HSE gives PtCu$_2$In (space group P4/mmm, tetragonal) (remark: doubtful: it includes the strain energy of another functional's geometry) a ΔE$_f$ of -0.31 eV/atom.
HSE gives Zr$_3$AgAl$_3$Si$_2$ (space group P$\bar{6}$2m, hexagonal) a ΔE$_f$ of -0.56 eV/atom.
r²SCAN predicts that Sc$_6$Se$_5$S (space group P$\bar{6}$2m, hexagonal) has a ΔE$_f$ of -1.87 eV/atom.
GGA-PBEsol predicts that normal spinel magnesium gallate has a ΔE$_f$ of -2.21 eV/atom.